hexagonal gallium nitride, F_i-F_i pair, q = -1, point group Cs | r2SCAN meta-GGA | smallest bond length r(F–Ga) at the defect centre: 1.921 Å | 2nd-shortest F-Ga bond distance at the defect site: 1.931 Å | total spin magnetic moment: 1 μ_B